DFT results

formula	symmetry	system	functional	remark	energy of substitution [eV]
Zr₆NbC₇	R3̄m	substitutional Hf impurity at the Zr site (site 1 of 3), 1 in 18	SG4	doubtful: it includes the strain energy of another functional's geometry	-0.2
CaY₂HfAs₄	P2/m	substitutional La impurity at the Ca site, 1 in 4	PET-OMAD-S (machine-learned potential)	-	-0.3
NbCuIn₂	P4/mmm	substitutional Ti impurity at the Nb site, 1 in 8	r2SCAN meta-GGA	-	-0.5
Th₅Pb₄	P6₃/mcm	substitutional As impurity at the Pb site (9-fold site), 1 in 16	HSE06 hybrid DFT	-	-1.1
YB₄	P4/mbm	substitutional P impurity at the B site (site 1 of 3), 1 in 32	mBEEF	doubtful: it includes the strain energy of another functional's geometry	3.7
In₇P₆As	Imm2	substitutional Si impurity at the In site (site 3 of 4), 1 in 14	GGA-PBEsol	doubtful	0.9
ordered CdS₀.₆Se₀.₄	C2	substitutional In impurity at the Cd site (site 1 of 3), 1 in 15	MS1	doubtful: it includes the strain energy of another functional's geometry	0.9
Mg2LaPt	Cmcm	Li substituting for Mg, 1 in 12	N12	-	0.5
1T'-TaTe2	C2/m	La substituting for Ta (site 1 of 2), 1 in 9	r2SCAN+D3(BJ)	-	-1.0
RbMnO₄	Pnma	substitutional Tc impurity at the Mn site, 1 in 4	r2SCAN+rVV10	-	-1.3
Ba2AgB2O6	C2/m	Ge substituting for B, 1 in 6	r2SCAN+SOC	doubtful: it includes the strain energy of another functional's geometry	2.4
Ba₂Pd₄CuSn₃	P4̄m2	substitutional Sr impurity at the Ba site, 1 in 8	GAM	doubtful: it includes the strain energy of another functional's geometry	0.1
Hf₃Ta₂NbC₆	P3m1	substitutional Sc impurity at the Hf site (site 2 of 3), 1 in 9	HSE06 hybrid DFT	-	0.6
NbS	P3m1	substitutional Li impurity at the Nb site, 1 in 18	r2SCAN+rVV10	-	-1.0
TiNbCo₆	Fm3̄m	substitutional Hf impurity at the Ti site, 1 in 4	AM05	doubtful: it includes the strain energy of another functional's geometry	0.1
NbMoGe₄	C2/m	substitutional Cr impurity at the Mo site, 1 in 6	GGA-PBEsol	-	0.8
2H-WTe2	P63/mmc	Ni substituting for W, 1 in 8	rVV10	doubtful	1.3
ordered In₀.₆Ga₀.₄P₀.₂Sb₀.₈	R3m	substitutional Ge impurity at the Sb site (site 2 of 4), 1 in 16	HSE06 hybrid DFT	doubtful: it includes the strain energy of another functional's geometry	0.8
Co₂HfSi₂	I4/mmm	substitutional In impurity at the Si site, 1 in 10	mBEEF	doubtful: it includes the strain energy of another functional's geometry	3.1
CrB-type ZrAl	Cmcm	substitutional Hf impurity at the Zr site, 1 in 12	r2SCAN meta-GGA	-	0.2
Sr₂AuZn₅	P2₁/m	substitutional Li impurity at the Au site, 1 in 4	HSE06 hybrid DFT	doubtful: it includes the strain energy of another functional's geometry	1.3
Mo₂PtC	P3̄m1	substitutional B impurity at the C site, 1 in 9	SOGGA	doubtful: it includes the strain energy of another functional's geometry	-0.1
La₃Y₂ScTe₆	P1̄	substitutional I impurity at the Te site (next to 3 La, 1 Sc and 2 Y), 1 in 18	GGA-PBEsol	-	0.9
CaInB₂O₆	R3̄	substitutional Si impurity at the In site, 1 in 4	r2SCAN+SOC	-	-4.1